At the DFT (r2SCAN) level, V₃PdCu [I4mm] (-3% biaxial strain in the (001) plane) shows a strain normal to the (001) plane of 4.163 %.

At the DFT (r2SCAN) level, ordered Sn₀.₅Si₆.₅Pb [P4̄2m] (-1.2% biaxial strain in the (001) plane) shows a strain normal to the (001) plane of 0.935 %.

According to DFT (r2SCAN), CsRbIrCl₄Br₂ [I4̄m2] (+3.6% biaxial strain in the (001) plane) has a strain normal to the (001) plane of -4.412 %.

According to DFT (r2SCAN), VO2 [Cmcm] (+1.5% biaxial strain in the (001) plane) (remark: doubtful: the cells may be in different spin or electronic states, so their differences needn't come from the stated change) has a strain normal to the (001) plane of -3.274 %.

According to DFT (r2SCAN), MgHgPb₂As₄ [I4̄] (-0.5% biaxial strain in the (001) plane) has a strain normal to the (001) plane of 0.595 %.

According to DFT (r2SCAN), AgCuPS₄ [I4̄] (-0.75% biaxial strain in the (001) plane) has a strain normal to the (001) plane of 1.133 %.

According to DFT (r2SCAN), Sc₂OS₂ [P4/nmm] (+3.6% biaxial strain in the (001) plane) has a strain normal to the (001) plane of -2.105 %.

At the DFT (r2SCAN) level, LaSc₃Co₄Ge₂Si₂ [I4mm] (-2% biaxial strain in the (001) plane) shows a strain normal to the (001) plane of 2.551 %.

According to DFT (r2SCAN), Ni2Cu2Al3 [I4mm] (-1.2% biaxial strain in the (001) plane) has a strain normal to the (001) plane of 1.871 %.

According to DFT (r2SCAN), r-TiAl₂ (+2% biaxial strain in the (001) plane) has a strain normal to the (001) plane of -1.169 %.

At the DFT-PBEsol level, V₂CoNiSi₂ [P4̄m2] (-1% biaxial strain in the (001) plane) shows a strain normal to the (001) plane of 0.920 %.

According to DFT (r2SCAN), CaScSb2 [I4/mmm] (+1.2% biaxial strain in the (001) plane) has a strain normal to the (001) plane of -0.596 %.

According to DFT-PBEsol, TiCoCu [I4mm] (+2.4% biaxial strain in the (001) plane) has a strain normal to the (001) plane of -2.355 %.

According to DFT-PBEsol, CrO [P42/mmc] (-1.6% biaxial strain in the (001) plane) has a strain normal to the (001) plane of 1.292 %.

According to DFT (r2SCAN), La₅Cd₂Sn [I4/mcm] (-1.2% biaxial strain in the (001) plane) has a strain normal to the (001) plane of 1.329 %.

According to DFT-PBEsol, Co₉ZnGa₂ [P4/mmm] (-1.5% biaxial strain in the (001) plane) has a strain normal to the (001) plane of 2.367 %.